intermetallic NbWMo$_{4}$ (Cmmm, no. 65)
functional: HISS
density of electronic states g(E) within roughly 0.2 eV on either side of the Fermi level: 0.359 states/eV per atom

Ti2MoGe2Si4 (C222)
functional: GGA-PBEsol
density of electronic states g(E) within roughly 0.2 eV on either side of the Fermi level: 0.301 states/eV per atom
G$_{VRH}$: 133.6 GPa
Young's modulus (Voigt–Reuss–Hill average): 315.5 GPa
ν$_{VRH}$: 0.181
polycrystalline longitudinal sound velocity: 7.638 km s⁻¹
aggregate shear-wave velocity V$_{S}$: 4.769 km s⁻¹

D03 Mn$_{3}$Ga (Fm-3m, no. 225)
functional: HSE12s
remark: not the ground state; doubtful
lowest zone-center optical phonon frequency (negative if imaginary): 139.1 cm^-1

potassium aluminum gallium oxide K$_{3}$AlGa$_{2}$O$_{6}$ (C2/m, no. 12)
functional: MACE-MPA-0 (machine-learned potential)
formation energy: -2.03 eV atom⁻¹